Computed values

1. intact Si–Si bond close to the Si$_{4}$O$_{5}$N$_{2}$/Si(001) interface, 1.0 Å into the Si from interface 1, total charge 0, reaction: among the atoms of Si-Si + HCl, a step that breaks Si-Si and Cl-H and forms Si-H, Si-Cl and Si-H: r²SCAN (remark: one path at one site in one model; not checked against measurements) reaction energy 0.24 eV
2. oxygen vacancy near the a-SiO$_{2}$/a-InGaZnO$_{4}$ interface (model 2), 0.5 Å into the amorphous InGaZnO4 from interface 2, total charge +2, reaction: H in the O vacancy + H on a nearby anion → the vacancy + H2: r²SCAN (remark: one path at one site in one model; an end point may not be fully relaxed; not checked against measurements) reaction energy -0.13 eV